First-principles data

titanium zirconium molybdenum carbide (Ti2Zr2MoC5) (space group R3m), -1.5% (0001) biaxial strain by PBEsol → density of states within about 0.2 eV of the Fermi energy 0.235 states/eV per atom, energy relative to the unstrained structure 8.780 meV atom⁻¹, mean in-plane normal stress in the tension-positive convention -8.629 GPa
Li2Pb intermetallic (space group Fd-3m), using the Ga2Pb cell parameters by PBE → density of states within about 0.2 eV of the Fermi energy 0.468 states/eV per atom
niobium tin sulfide (NbSnS4) (space group P-3m1) by PBE+D3(BJ) → density of states within about 0.2 eV of the Fermi energy 0.368 states/eV per atom
potassium tantalum bismuth oxide (K2TaBiO6) (space group P4/mmm) by PBE (remark: doubtful) → density of states within about 0.2 eV of the Fermi energy 0.219 states/eV per atom
PtAgIr3 intermetallic (space group R3m), using the PtAgCu3 cell parameters by PBEsol → density of states within about 0.2 eV of the Fermi energy 0.982 states/eV per atom
tin germanide (SnGe9) (space group Imm2), uniaxial strain ε = +2.25% along [100] by GFN1-xTB (tight binding) → density of states within about 0.2 eV of the Fermi energy 0.043 states/eV per atom, energy relative to the unstrained structure 3.086 meV atom⁻¹, uniaxial stress (tension positive) 1.565 GPa
titanium vanadium oxide (TiV3O6) (space group R3m) by PBEsol+U → density of states within about 0.2 eV of the Fermi energy 0.388 states/eV per atom, near-E_F spin polarization 98.39 %, maximum site-projected spin moment 1.371 μ_B
PtPd (space group I41/amd), +2.4% shear strain between [001] and [110] by PBE → density of states within about 0.2 eV of the Fermi energy 1.988 states/eV per atom, mean Fermi speed 2.631 10⁵ m/s, energy relative to the unstrained structure 1.869 meV atom⁻¹, shear stress τ 1.725 GPa
Co3PdGeSi3 (space group R3), +2% (0001) biaxial strain by r2SCAN+rVV10 → density of states within about 0.2 eV of the Fermi energy 0.410 states/eV per atom, energy relative to the unstrained structure 9.531 meV atom⁻¹, mean in-plane normal stress in the tension-positive convention 6.316 GPa
hcp magnesium metal (space group P6_3/mmc), at a pressure of 6 GPa by PBE (remark: doubtful) → density of states within about 0.2 eV of the Fermi energy 0.329 states/eV per atom
α-Sn (space group Fd-3m), +3% uniaxial strain along [111], other dimensions held by r2SCAN → density of states within about 0.2 eV of the Fermi energy 0.044 states/eV per atom
hafnium molybdenum nitride (HfMoN2) (space group P-6m2) by PBEsol → density of states within about 0.2 eV of the Fermi energy 0.276 states/eV per atom, mean Fermi speed 2.491 10⁵ m/s
InLiOTe (space group Pmm2) by PBE → density of states within about 0.2 eV of the Fermi energy 0.261 states/eV per atom, mean Fermi speed 4.488 10⁵ m/s, Voigt–Reuss–Hill shear modulus 12.82 GPa, E_VRH 34.27 GPa, Poisson's ratio from the Hill-averaged bulk and shear moduli 0.336, polycrystalline P-wave velocity 3.225 km s⁻¹
V2S2SeTe (space group P3m1) by PBE+D3(BJ) → density of states within about 0.2 eV of the Fermi energy 0.586 states/eV per atom, near-E_F spin polarization -4.44 %, maximum site-projected spin moment 0.719 μ_B
NbTaCN (space group P3m1), -2.4% (0001) biaxial strain by r2SCAN+rVV10 → density of states within about 0.2 eV of the Fermi energy 0.511 states/eV per atom
NiPdGeSi (space group Pmn2_1), -1% (001) biaxial strain by PBEsol → density of states within about 0.2 eV of the Fermi energy 0.269 states/eV per atom, energy relative to the unstrained structure 2.141 meV atom⁻¹, mean in-plane normal stress in the tension-positive convention -2.444 GPa